Simulation summary

At the r2SCAN on HSE06 geometries level, N-site Sb in β-trisilicon tetranitride (charge -3, spin 1/2, on the N site with 3 Si at a mean 1.74 Å, about C1 symmetry, nucleus: Si with 3 N at 1.78 to 1.84 Å and 1 Sb at 2.49 Å, 2.49 Å from the atom with the most spin) (remark: this charge is never the stable one; the isotropic part lacks core polarization) shows an isotropic hyperfine constant a(²⁹Si) of -91.2 MHz and an anisotropic ²⁹Si hyperfine constant b (A∥ = a + 2b) of -14.7 MHz.
According to r2SCAN meta-GGA, the Σ7 (321)[-111] symmetric tilt grain boundary in rock-salt TiN (remark: not checked against measurements) has a GB energy of 2.45 J m-2 and a V$_{exc}$ per unit area of 0.44 angstrom.